compound, symmetry, system, observed, method, remark, result
Ba2HfPbO6, P4/mmm, +1.5% biaxial strain in the (001) plane, -, DFT (PBEsol), -, effective mass of electrons 0.19 m_0
CdFe2B2O7, R-3c, -, -, PBE+U, -, lattice parameter a 4.989 Å; lattice parameter c 47.88 Å
BaSr2Hf3O9, "P-3m1, no. 164", -, -, MACE-MPA-0 (machine-learned potential), -, E_f -3.52 eV per atom
ScRh6C2Se2, "Pm, no. 6", +3% biaxial (010) strain at constant perpendicular cell length, -, DFT (PBEsol), -, DOS near E_F (about ±0.4 eV) 0.637 states/eV per atom; mean in-plane stress σ_∥ (positive = tensile) 7.319 GPa
PtZr, Pm-3m, -, PtZr (Cmcm): formation enthalpy -190 kJ/mol, LAK, -, E_f -0.99 eV per atom
Nb2Se3Te, P-6m2, P3m1 order with 15% unlike pairs, -, DFT (PBE), doubtful: it includes the strain energy of another functional's geometry, energy relative to the P3m1 ordering with 20% unlike pairs 5.424 meV/atom
CdZnPBr, "R3m, no. 160", -, -, rev-vdW-DF2, -, DOS near E_F (about ±0.2 eV) 0.125 states/eV per atom
ordered PbS0.375Se0.625, "Pm, no. 6", +1.6% (001) biaxial strain, -, mBJ, doubtful, effective mass of electrons 0.20 m_0
WSeTe, -, ultrathin sheet, -, HSE06 hybrid DFT, doubtful, ionization potential 5.67 eV
NbMo2CN2, "P-6m2, no. 187", +1% (11-20) biaxial strain, -, WC, -, DOS near E_F (about ±0.2 eV) 0.302 states/eV per atom
YCr3Fe4O12, "C2/m, no. 12", -, -, PBE+U, -, lattice parameter a 10.49 Å; b-axis length 7.566 Å; lattice parameter c 7.463 Å; conventional-cell β 134.0 degrees
WMoS3Te, "P3m1, no. 156", under +2.25% shear between [1-100] and [0001], -, DFT-LDA, doubtful, effective mass of electrons 0.56 m_0